With HSE06 hybrid DFT, we obtain for the F-O pair (F_i–O_i) in c-silicon (charge 0, spin 1/2, about Cs symmetry, nucleus: Si with 3 Si at 2.31 to 2.33 Å and 1 F at 2.40 Å, with the most spin) (remark: this charge is never the stable one; the isotropic part lacks core polarization) an isotropic ²⁹Si hyperfine coupling a of -132 MHz and an axial ²⁹Si hyperfine coupling b (A∥ = a + 2b) of -44.5 MHz.
Calculations on the As-vacancy pair (AsSi–VSi) in quartz (silica) (P3221, No. 154) (charge 0, spin 1/2, about C1 symmetry, nucleus: Si with 4 O at 1.60 to 1.61 Å, 4.13 Å from the atom with the most spin) with r²SCAN on HSE06 geometries (remark: the isotropic part lacks core polarization) yield an isotropic ²⁹Si hyperfine coupling a of -0.77 MHz and an axial ²⁹Si hyperfine coupling b (A∥ = a + 2b) of -0.26 MHz.
With HSE06 hybrid DFT, we obtain for the Ti-vacancy pair (TiSi–VN) in β-silicon nitride (P63/m, No. 176) (charge -2, spin 1/2, on the N site with 3 Si at a mean 1.74 Å, about Cs symmetry, nucleus: Si with 4 N at 1.67 to 1.75 Å, 3.02 Å from the atom with the most spin) (remark: the isotropic part lacks core polarization) an isotropic ²⁹Si hyperfine coupling a of -14.0 MHz and an axial ²⁹Si hyperfine coupling b (A∥ = a + 2b) of -1.14 MHz.
Calculations on B replacing Si (BSi) in 4H-silicon carbide (4H polytype, charge 0, spin 1/2, on the hexagonal site of Si, about Cs symmetry, nucleus: Si with 4 C at 1.86 to 1.89 Å, 1.86 Å from the atom with the most spin) with DD-PBE0 on HSE06 geometries (remark: the isotropic part lacks core polarization) yield an isotropic ²⁹Si hyperfine coupling a of 23.0 MHz and an axial ²⁹Si hyperfine coupling b (A∥ = a + 2b) of 0.45 MHz.
Calculations on C on Si's site next to interstitial H in zinc-blende SiGe (F-43m) (an ordered alloy, charge 0, spin 1/2, about C3v symmetry, nucleus: Si with 4 Ge at 2.35 to 2.40 Å, 2.35 Å from the atom with the most spin, mean of 3 alike) with DD-PBE0 on HSE06 geometries (remark: the isotropic part lacks core polarization) yield an isotropic ²⁹Si hyperfine coupling a of 11.9 MHz and an axial ²⁹Si hyperfine coupling b (A∥ = a + 2b) of 0.79 MHz.
Calculations on the C-H pair (C_N–H_i) in disilicon dinitride oxide (Si2N2O) (Cmc21, No. 36) (charge -1, spin 1/2, about C1 symmetry, nucleus: Si with 1 O at 1.64 Å, 2 N at 1.73 to 1.74 Å and 1 C at 1.77 Å, 2.21 Å from the atom with the most spin) with r²SCAN on HSE06 geometries (remark: this charge is never the stable one; the isotropic part lacks core polarization) yield an isotropic ²⁹Si hyperfine coupling a of -9.78 MHz and an axial ²⁹Si hyperfine coupling b (A∥ = a + 2b) of -2.31 MHz.